Calculated properties

Formula & Space group & Case & Method & Remark & Result \\
\hline
Cu5Zn2Al & I4/mmm & (100) surface, 3.7 Å film & DFT-r2SCAN & doubtful & E_vac − E_F 4.32 eV \\
NiPdPtFe & I-4m2 & - & EAM (force field) & - & lowest q = 0 optical phonon frequency ν_opt (minus sign if imaginary) 111.4 cm^-1 \\
Ba2Sr7 & - & (10-11) film, about 10 Å thick ({811} on the underlying cubic axes) & DFT-PBEsol & - & electronic DOS in a window of about ±0.2 eV centered on the Fermi energy 1.458 states/eV per atom \\
Nb3Ti2CN4 & P-6m2 & neutral antisite N on the C sublattice, 40-atom supercell, elemental reference states & PET-OMat-S (machine-learned potential) & - & formation enthalpy -2.50 eV \\
MoReS3Te & Pmn21 & - & r2SCAN+D3(BJ) & - & mean atomic volume 19.4 Å³ per atom \\
ordered Sc0.5In0.125Al0.375N & R3m & - & MACE-MPA-0 (machine-learned potential) & - & E_f -1.34 eV per atom \\
PtSnS2Se2 & C2/m & freestanding sheet, 2-layer stack & DFT (LDA) & - & ionization potential (IP) 5.76 eV \\
BiTlAg2Cl6 & R3 & neutral Ag vacancy defect (site 2 of 2), 30-atom simulation cell & mBEEF & doubtful & total spin magnetic moment of the cell 1.001 μ_B \\
SnPb3Se2Te2 & R3m & I atom occupying a Te lattice site (next to 6 Pb), 1 of 8 replaced & DFT-HSE06 & - & calculated widest DOS gap near the Fermi level E_F 0.575 eV; calculated HOMO-LUMO gap 0.000 eV \\
Nb2MoSiGe & Pmc21 & - & DFT-r2SCAN & - & average nearest-neighbor distance around Ge (CN = 9) 2.645 Å \\
(10-10) Cr4Mo2V3 surface & P-3m1 & slab thickness = 7.2 Å & N12 & - & electronic DOS in a window of about ±0.2 eV centered on the Fermi energy 1.064 states/eV per atom \\
Ni2Pt & - & film, in (001) orientation,, ~11 Å thick & HSE12s & doubtful: the cells may be in different spin or electronic states, so their differences needn't come from the stated change & total magnetic moment per atom 0.91 μB per atom \\
ZnRbP & P-6m2 & - & r2SCAN+D3(BJ) & - & reciprocal of the direction-averaged inverse hole effective mass 0.261 m_e \\
Ga5Ir2Ba & C2/m & - & DFT-PBEsol & - & mean atomic volume 19.5 Å³ per atom \\
Pt9YMg2 & P4/mmm & Sn atom occupying a Mg lattice site, 1 of 4 replaced & DFT-PBEsol & - & substitution energy E_sub 0.44 eV \\
ZnNi4Sc & F-43m & neutral antisite Zn on the Ni sublattice, 24-atom simulation cell & DFT (LDA) & - & electronic DOS in a window of about ±0.4 eV centered on the Fermi energy 0.709 states/eV per atom \\